First-principles data

Task: estimate the HSE06+SOC result for mobile electrons in Sn2Zn2As3P in C2.
Answer: maximum PF/τ at 300 K with a Seebeck coefficient of at least 100 μV/K in magnitude 0.97 ×10¹⁰ W/(m K² s)

Task: estimate the HSE06+SOC result for mobile electrons in V2AgLiO4F4 in P2/c (remark: The electrons are so heavy that they may hop rather than move in bands, which the calculation assumes).
Answer: peak τ-scaled power factor σS²/τ at 300 K 9.4 ×10¹⁰ W/(m K² s), peak τ-scaled power factor σS²/τ at 600 K 8.9 ×10¹⁰ W/(m K² s) and peak τ-scaled power factor σS²/τ at 900 K 7.7 ×10¹⁰ W/(m K² s)

Q: What does HSE06+SOC give for holes in Sr2ZnN2 in I4/mmm?
A: The peak τ-scaled power factor σS²/τ at 300 K is 15 ×10¹⁰ W/(m K² s), the peak τ-scaled power factor σS²/τ at 600 K is 34 ×10¹⁰ W/(m K² s) and the peak τ-scaled power factor σS²/τ at 900 K is 50 ×10¹⁰ W/(m K² s).

Task: estimate the HSE06+SOC result for p-type conduction in gallium orthoniobate in I-4 (remark: The holes are so heavy that they may hop rather than move in bands, which the calculation assumes).
Answer: peak τ-scaled power factor σS²/τ at 300 K 25 ×10¹⁰ W/(m K² s), peak τ-scaled power factor σS²/τ at 600 K 32 ×10¹⁰ W/(m K² s) and peak τ-scaled power factor σS²/τ at 900 K 32 ×10¹⁰ W/(m K² s)

Task: estimate the HSE06+SOC result for p-type conduction in In3AgSb2Te2 in P-4m2.
Answer: peak τ-scaled power factor σS²/τ at 300 K 4.3 ×10¹⁰ W/(m K² s), peak τ-scaled power factor σS²/τ at 600 K 12 ×10¹⁰ W/(m K² s) and peak τ-scaled power factor σS²/τ at 900 K 20 ×10¹⁰ W/(m K² s)

Task: estimate the r2SCAN+SOC result for p-type conduction in Cd3O2S in Cc (remark: The undoped crystal's own electrons and holes change the coefficient by 10 μV/K or more up to 10¹⁹ per cm³ at 600 K and up to 10²⁰ at 900 K, and the second set's often at heavier doping and lower temperature too. Those values, of which some even have their sign reversed, hang on the gap, and on giving electrons and holes the same relaxation time. r2SCAN usually makes a gap too narrow. HSE06 gives these bands a gap of 1.14 eV).
Answer: peak τ-scaled power factor σS²/τ at 300 K 12 ×10¹⁰ W/(m K² s), peak τ-scaled power factor σS²/τ at 600 K 32 ×10¹⁰ W/(m K² s) and peak τ-scaled power factor σS²/τ at 900 K 44 ×10¹⁰ W/(m K² s)

Task: estimate the r2SCAN+SOC result for mobile electrons in TiSrBaO4 in I4mm.
Answer: peak τ-scaled power factor σS²/τ at 300 K 9.0 ×10¹⁰ W/(m K² s), peak τ-scaled power factor σS²/τ at 600 K 17 ×10¹⁰ W/(m K² s) and peak τ-scaled power factor σS²/τ at 900 K 25 ×10¹⁰ W/(m K² s)

Q: What does r2SCAN+SOC give for electrons in Cu2O in Cmcm (remark: The undoped crystal's own electrons and holes change the coefficient by 10 μV/K or more up to 10¹⁸ per cm³ at 600 K and up to 10¹⁹ at 900 K, and the second set's often at heavier doping and lower temperature too. Those values hang on the gap, and on giving electrons and holes the same relaxation time. r2SCAN usually makes a gap too narrow. HSE06 gives these bands a gap of 1.89 eV)?
A: The peak τ-scaled power factor σS²/τ at 300 K is 6.6 ×10¹⁰ W/(m K² s), the peak τ-scaled power factor σS²/τ at 600 K is 16 ×10¹⁰ W/(m K² s) and the peak τ-scaled power factor σS²/τ at 900 K is 28 ×10¹⁰ W/(m K² s).

Task: estimate the HSE06+SOC result for p-type conduction in ordered Bi2Te0.5S2.5 in C2/m.
Answer: peak τ-scaled power factor σS²/τ at 300 K 17 ×10¹⁰ W/(m K² s), peak τ-scaled power factor σS²/τ at 600 K 34 ×10¹⁰ W/(m K² s) and peak τ-scaled power factor σS²/τ at 900 K 46 ×10¹⁰ W/(m K² s)

Q: What does r2SCAN+SOC give for mobile electrons in InBiLa2O7 in Imma?
A: The peak τ-scaled power factor σS²/τ at 300 K is 2.6 ×10¹⁰ W/(m K² s), the peak τ-scaled power factor σS²/τ at 600 K is 7.0 ×10¹⁰ W/(m K² s) and the peak τ-scaled power factor σS²/τ at 900 K is 12 ×10¹⁰ W/(m K² s).

Task: estimate the HSE06+SOC result for p-type conduction in ScY2LaSe6 in R3.
Answer: maximum PF/τ at 300 K with a Seebeck coefficient of at least 100 μV/K in magnitude 5.4 ×10¹⁰ W/(m K² s)

Q: What does r2SCAN+SOC give for holes in CsNa2Be6(BO3)5 in C2 (remark: The holes are so heavy that they may hop rather than move in bands, which the calculation assumes)?
A: The peak τ-scaled power factor σS²/τ at 300 K is 5.0 ×10¹⁰ W/(m K² s), the peak τ-scaled power factor σS²/τ at 600 K is 5.4 ×10¹⁰ W/(m K² s) and the peak τ-scaled power factor σS²/τ at 900 K is 5.4 ×10¹⁰ W/(m K² s).